Computed values

delta-LiAlO2
functional: DFT (r2SCAN)
DOS effective mass m_d* of the conduction band: 0.46 m_e
effective density of states in the conduction band at 300 K: 7.8e+18 per cm³
energy separation between the two lowest conduction bands: 3.35 eV
hole eff. mass: 1.6 m_e
m_dh*: 5.6 m_e
valence band effective density of states N_v at 300 K: 3.3e+20 per cm³

KVOF4 (space group P2_1/c)
functional: DFT (r2SCAN)
DOS effective mass m_d* of the conduction band: 45 m_e
effective density of states in the conduction band at 300 K: 7.7e+21 per cm³
energy separation between the two lowest conduction bands: 0.00 eV
hole eff. mass: 11 m_e
m_dh*: 14 m_e
valence band effective density of states N_v at 300 K: 1.3e+21 per cm³